Simulation summary

Crystal; Functional; Result
Ti(CH3NCH2) on Al-terminated Al3Ti(110); rev-vdW-DF2; "minimum Ti-Ti bond length between adsorbate and surface 2.44 Å; shortest Ti-Al distance (adsorbate Ti, surface Al) 2.68 Å; shortest C-Al distance (adsorbate C, surface Al) 2.18 Å; shortest N-Al distance (adsorbate N, surface Al) 1.95 Å; adsorbate Ti–C bond length 2.25 Å; longest C–H bond in the adsorbed species 1.11 Å"
Ti(C2H5)Cl3 on Al-terminated gamma-TiAl(110); rev-vdW-DF2; "minimum Ti-Ti bond length between adsorbate and surface 2.74 Å; shortest Ti-Al distance (adsorbate Ti, surface Al) 2.74 Å; shortest C-Al distance (adsorbate C, surface Al) 2.19 Å; shortest Cl-Al distance (adsorbate Cl, surface Al) 2.33 Å; adsorbate Ti–C bond length 2.36 Å; adsorbate Ti–H bond length 2.10 Å"
TiCpNCl2 adsorbed on N/Ti-terminated TiN(100); rev-vdW-DF2; "minimum Ti-Ti bond length between adsorbate and surface 3.22 Å; shortest Cl-Ti distance (adsorbate Cl, surface Ti) 2.63 Å; shortest N-Ti distance (adsorbate N, surface Ti) 1.85 Å; longest Ti–C bond in the adsorbed species 2.46 Å; maximum C–C bond distance in the adsorbate 1.43 Å; adsorbate Ti–Cl bond length 2.39 Å"